Calculated properties

compound	space group	case	functional	remark	result
SiH₂CH₃ on Si-terminated tetragonal MoSi₂(112) in the presence of preadsorbed molybdenum (19.4 × 10¹⁴ atoms/cm²)	-	1.24 nm² cell	rev-vdW-DF2	the surface itself rearranges; the layer rearranges into a lower form than its reference; an adsorbed state may be short-lived	minimum adsorbate–surface Si–Mo distance 2.56 Å; minimum adsorbate–surface H–Mo distance 1.82 Å; r(C–H) within the adsorbate 1.10 Å; r(C–Si) within the adsorbate 1.89 Å; longest intra-adsorbate Si-H bond length 1.76 Å
hydroxylated β-Ga₂O₃(010) at a terminal OH coverage of 5.8 nm⁻² and a bridging OH coverage of 5.8 nm⁻²	-	adsorbed product of the step OH* + MeSO3H → O3SMe* + H2O, coverage 0.73 per nm²	r2SCAN on r2SCAN+rVV10 geometries	the product may have lower forms	E_vac(with adsorbate) − E_vac(without adsorbate) -0.02 eV
reaction of adsorbed WCl₆ with adsorbed BH₂ to form adsorbed WCl₅ and BH₂Cl on W(110)	-	-	RPBE//rev-vdW-DF2	only an estimate, as no saddle converged; further bonds break past the saddle	ΔE‡ from the separately adsorbed reactants 0.03 eV
MoP (molybdenum phosphide)	P6̄m2	freestanding 0.84 nm thick membrane with (101̄0) surface orientation, made, 6 atomic layers, unlike faces with the top one P-terminated, with 9.7 O atoms/nm² adsorbed in an ordered layer on the top face, 300 K, current along [0001]	r²SCAN	not checked against measurements	ballistic conductance normalised to width 3.92 G₀/nm; ballistic Landauer conductance per cross-sectional area G/A 0.361 ×10¹⁵ S/m²; conductance per unit cross section relative to bulk in the ballistic limit 0.492; (σ/τ)/(σ/τ)_bulk at equal constant τ 0.215; ballistic conductance normalised by that of the bare film for the same transport direction 0.483
elementary step AlCl₃* → AlCl₂* + Cl* on Al₃Ti(110) (Al termination) with CH₃ pre-adsorbed at 8.6 per nm²	-	1.4 nm² cell	harmonic transition-state theory on optB88-vdW//rev-vdW-DF2	the same calculation in rev-vdW-DF2 missed its lab check on clean surfaces' barriers; the layer has a lower arrangement that the search missed; the barrier may be far too high, as the path may not begin at the reactant's lowest pose; the surface itself rearranges; counts from the reactant's rearranged layer; the top may be too high, as its layer is in a higher form than the reactant's; the layer is metastable; only an estimate, as no saddle converged; may be too fast, as any rise to the separated fragments isn't counted	log10 of the probability of reaction per impinging gas molecule at 300 °C, provided the layer does not block it -18.8
amorphous In-Ga-Zn oxide (In:Ga:Zn = 1:1:2)	-	O atom (neighbours Ga at 1.85 Å (which has 4 O), Zn at 1.92 Å (5 O), In at 2.04 Å (5 O); 3.28 Å from the defect) at an O vacancy (charge 0; the missing O was bonded to 1 In, 1 Ga and 2 Zn; nearest metals Ga at 1.6 Å, In at 1.6 Å, Zn at 2.7 Å, Zn at 2.9 Å and Ga at 3.1 Å), 1 eV broadening, energy scale calibrated to ZnO's measured peak	LAK with a full core hole on r2SCAN geometries	such values missed their lab check; a learned potential made the glass	O K-edge onset energy (σ = 0.25 Mb) 531.56 eV; absorption-weighted mean photon energy ⟨E⟩ at the O K edge from 528 to 548 eV 538.76 eV; O K-edge XAS peak position (1st of 4 peaks) 532.6 eV; energy of the 2nd of 4 peaks in the O K-edge XANES 537.3 eV; energy of the 3rd of 4 peaks in the O K-edge XAS spectrum 541.3 eV; energy of the 4th of 4 peaks in the oxygen K-edge X-ray absorption spectrum 545.8 eV
a-Si₂N₂O (1.7 NH₂ nm⁻², 3.4 OH nm⁻², 3.4 NH nm⁻²)	-	etch step (*NH)2(*O)SiF + HCl(g) → (*NH)(*O)SiClF + *NH2 (HCl breaking the Si-N back bond), at the Si that starts bonded to F at 1.59, O at 1.64, N at 1.69 and N at 1.71 Å, whose 1.71 Å bond breaks, 1.18 nm² cell	r2SCAN+rVV10	not checked against measurements; its edge-sharing tetrahedra may be unusually reactive; one patch of a glass that a learned potential made; one site of one small amorphous model; the surface is metastable, as it has a lower form	reaction energy from separated reactants to product -0.73 eV
hcp-Ru STGB (112̄1)[11̄00] with Pt solute	-	substituting for Ru 0.7 Å from the boundary plane, one solute atom per 0.84 nm²	r²SCAN	this method missed its lab check	segregation energy ΔE_seg from a bulk Ru substitutional site (negative if bound) -0.13 eV
layered hexagonal (held flat) ZnO with Na on 4.17% of the cation sites and Al on 4.17% of the cation sites	-	stress-free, one quasi-random Zn44Na2Al2O48 cell	r²SCAN	not checked against measurements	a-axis lattice constant 3.425 Å; cell length c 4.447 Å
gaseous GaBr3(OMe2)	-	name: tribromo(dimethyl ether)gallium	binary-encounter-Bethe (BEB) theory on Hartree-Fock orbitals with an ωB97M-V threshold	this method missed its lab check	peak electron-impact total ionization cross section (TICS) 20.8 Å²
clean GaN(101̄0)	-	C atom (in C2H5; bonded to 2 H and C, and to Ga of the surface; one of 2 alike) of reacted AlEt3 (split into C2H5Al (on Ga and N) and 2 × C2H5 (on Ga)), coverage 1.01 per nm²	PBEsol ΔSCF on r2SCAN+rVV10 geometries	not checked against measurements; other products may be lower	ΔBE(C 1s) vs. C bonded to 2 H, C and Al in AlEt3(g) -0.73 eV
α-alumina	-	F_O–Y_Al center, charge +1, atom: O with 3 Al at 1.84 to 1.94 Å and 1 Y at 2.28 Å, 2.3 Å from the defect	HSE06 ΔSCF on r2SCAN geometries	such values missed their lab check	binding-energy shift of the O 1s photoemission peak from its position in the defect-free material 0.19 eV